At the hybrid DFT (HSE06) level, Ge replacing Zr next to Cl replacing O in monoclinic ZrO₂ (charge 0, spin 1/2, on the O site with 3 Zr at a mean 2.09 Å, about C1 symmetry, nucleus: O with 1 Ge at 1.86 Å and 3 Zr at 2.15 to 2.29 Å, 1.86 Å from the atom with the most spin) (remark: this charge is never the stable one) shows an isotropic ¹⁷O hyperfine coupling a of -48.2 MHz, an axial ¹⁷O hyperfine coupling b (A∥ = a + 2b) of -9.01 MHz, a quadrupole coupling eQVzz/h of ¹⁷O of -3.53 MHz, a field-gradient asymmetry η of 0.29, a net spin on the atom (in its Voronoi cell) of 0.058 electrons and a net s spin on the atom (in its PAW sphere) of 0.005 electrons.
According to hybrid DFT (HSE06), interstitial O next to W replacing Hf in ordered Hf₀.₅Zr₀.₅O₂ (Pc, #7) (polar orthorhombic phase, Hf and Zr in alternate (001) planes, charge +1, spin 1/2, about C1 symmetry, nucleus: O with 1 W at 2.04 Å, 2 Zr at 2.15 to 2.34 Å and 1 Hf at 2.49 Å, 2.57 Å from the atom with the most spin) (remark: this charge is never the stable one) has an isotropic ¹⁷O hyperfine coupling a of -3.22 MHz, an axial ¹⁷O hyperfine coupling b (A∥ = a + 2b) of -3.02 MHz, a quadrupole coupling eQVzz/h of ¹⁷O of -2.98 MHz, a field-gradient asymmetry η of 0.28, a net spin on the atom (in its Voronoi cell) of 0.013 electrons and a net s spin on the atom (in its PAW sphere) of 0.001 electrons.
At the DD-PBE0 on HSE06 geometries level, Y replacing Hf next to Sc replacing Hf in monoclinic HfO₂ (charge -1, spin 1/2, about C1 symmetry, nucleus: O with 2 Hf at 2.03 to 2.12 Å and 1 Sc at 2.06 Å, 2.8 Å from the atom with the most spin) (remark: this charge is never the stable one) shows an isotropic ¹⁷O hyperfine coupling a of -7.50 MHz, an axial ¹⁷O hyperfine coupling b (A∥ = a + 2b) of -8.25 MHz, a quadrupole coupling eQVzz/h of ¹⁷O of -0.97 MHz and a net spin on the atom (in its Voronoi cell) of 0.048 electrons.
At the DD-PBE0 on HSE06 geometries level, Hf on Y's site next to a vacancy of O in cubic Y2O3 (Ia-3) (charge 0, spin 1/2, on the Y site with 6 O at a mean 2.28 Å, about C1 symmetry, nucleus: O with 4 Y at 2.23 to 2.31 Å, 2.31 Å from the atom with the most spin) shows an isotropic ¹⁷O hyperfine coupling a of -12.5 MHz, an axial ¹⁷O hyperfine coupling b (A∥ = a + 2b) of -3.22 MHz, a quadrupole coupling eQVzz/h of ¹⁷O of -1.10 MHz and a net spin on the atom (in its Voronoi cell) of 0.062 electrons.
At the r²SCAN on HSE06 geometries level, Pt on Ti's site in rutile TiO2 (P42/mnm) (charge +2, spin 1, about C1 symmetry, nucleus: O with 3 Ti at 1.92 to 1.99 Å, 2.77 Å from the atom with the most spin, mean of 2 alike) (remark: in a test radical the isotropic part was over 25% off the all-electron value) shows an isotropic ¹⁷O hyperfine coupling a of -1.56 MHz and an axial ¹⁷O hyperfine coupling b (A∥ = a + 2b) of -1.78 MHz.
At the r²SCAN on HSE06 geometries level, the Mg vacancy next to F replacing O in Mg1 O1 (Fm3̄m, #225) (charge +2, spin 3/2, about C2v symmetry, nucleus: O with 5 Mg at 2.13 to 2.25 Å, 2.96 Å from the atom with the most spin) (remark: HSE06, which gave the structure, may spread the hole too far; in a test radical the isotropic part was over 25% off the all-electron value) shows an isotropic ¹⁷O hyperfine coupling a of -25.8 MHz and an axial ¹⁷O hyperfine coupling b (A∥ = a + 2b) of -29.0 MHz.
At the r²SCAN on HSE06 geometries level, N replacing O next to La replacing Zr in O4 Si1 Zr1 (I4₁/amd, #141) (charge 0, spin 1, about Cs symmetry, nucleus: O with 1 Si at 1.60 Å and 2 Zr at 2.14 to 2.27 Å, 2.69 Å from the atom with the most spin, mean of 2 alike) (remark: the ground state is unsure; in a test radical the isotropic part was over 25% off the all-electron value) shows an isotropic ¹⁷O hyperfine coupling a of -2.70 MHz and an axial ¹⁷O hyperfine coupling b (A∥ = a + 2b) of -3.60 MHz.
According to DD-PBE0 on HSE06 geometries, a H interstitial next to Ca replacing Al in corundum (Al₂O₃) (charge -1, spin 1/2, about C1 symmetry, nucleus: O with 4 Al at 1.86 to 1.98 Å and 1 H at 2.06 Å, 2.06 Å from the atom with the most spin, the higher in isotropic coupling's size of 2 such) (remark: this charge is never the stable one) has an isotropic ¹⁷O hyperfine coupling a of -37.9 MHz, an axial ¹⁷O hyperfine coupling b (A∥ = a + 2b) of -8.68 MHz, a quadrupole coupling eQVzz/h of ¹⁷O of 2.28 MHz and a net spin on the atom (in its Voronoi cell) of 0.047 electrons.